Compound & Symmetry & Method & Remark & Formation energy [eV/atom] \\
\hline
Cd2Hg2ZnTe5 & #160 & rMS-RPBEl & doubtful: it includes the strain energy of another functional's geometry & -0.34 \\
AgNbO3 & P4mm & SevenNet-0 (machine-learned potential) & - & -1.78 \\
Ba3La3AlGa2Si3 & C2 & AM05 & doubtful: it includes the strain energy of another functional's geometry & -0.49 \\
In7AlP8 & #216 & DFT-PBEsol & - & -0.25 \\
LuPtGe3 & I4mm & hybrid DFT (HSE06) & doubtful: it includes the strain energy of another functional's geometry & -0.53 \\
Sc3FeO & Pm-3m & r²SCAN+rVV10 & - & -1.29 \\
Na4KH5 & R-3m & DFT (r2SCAN) & - & -0.26 \\
CsRbWF6 & P3m1 & OFR2 & - & -2.55 \\
YNi3Ga2 & #65 & DFT (r2SCAN) & - & -0.54 \\
WZr4TiN6 & #99 & PET-OMat-S (machine-learned potential) & - & -1.46 \\
MgHN & #40 & RPA@r²SCAN & - & -0.69 \\
Sn2SSe3 & #164 & PET-MAD-S 1.6 (machine-learned potential) & doubtful: it includes the strain energy of another functional's geometry & -0.43 \\
CuZnIn & #216 & hybrid DFT (HSE06) & - & 0.01 \\
Pt2CuAl2 & P3m1 & PET-OMat-S (machine-learned potential) & - & -0.67 \\
Ta2VN3 & #190 & DFT (LDA) & - & -1.48 \\
TaCu2 & #194 & DFT (r2SCAN) & - & 0.24 \\
Sc5SbBi4 & Immm & optB86b-vdW & doubtful: it includes the strain energy of another functional's geometry & -0.79 \\
Mg2Hg2TeSe3 & Fmm2 & PET-MAD-S 1.6 (machine-learned potential) & - & -0.79 \\
TiNbMoPt & F-43m & AM05 & - & -0.41 \\
Sr2ScLaIr & P4/mmm & PET-MAD-S 1.6 (machine-learned potential) & - & 0.05 \\
WV2SiC4 & #156 & mBEEF & - & 0.18 \\
Sb4O7 & P-1 & DFT-PBEsol & - & -1.35 \\
IrCu2Al & #139 & DFT (r2SCAN) & - & -0.26 \\
Sc3InO & #221 & RPA@r²SCAN & - & -1.53 \\
Ta2WMoAs4 & #38 & PET-OMat-S (machine-learned potential) & - & -0.26 \\
titanium triselenide (TiSe3) & #11 & HSE06+D3(BJ) & - & -0.99 \\
Y2ZrAs3 & I4/mmm & DFT-PBEsol & - & -1.43 \\
Ag4SiGeSe5S & #8 & vdW-DF3-opt1 & doubtful: it includes the strain energy of another functional's geometry & -0.16 \\
Cu2ZnGeTe3Se & P1 & DFT (r2SCAN) & - & -0.27 \\
ZnSnBi2 & #122 & DFT (LDA) & doubtful: it includes the strain energy of another functional's geometry & 0.12 \\
TaVPd2Al2 & #115 & MACE-MPA-0 (machine-learned potential) & - & -0.11 \\
WNbAl10 & #149 & DFT (r2SCAN) & - & -0.22 \\